formula & symmetry & method & remark & hole mass (harmonic mean over directions) [m_e] \\
\hline
Lu$_{2}$Ti$_{2}$O$_{7}$ & C2/m, monoclinic & TASK & doubtful & 1.428 \\
RaSrSTe & R3m, rhombohedral & rVV10 & - & 0.460 \\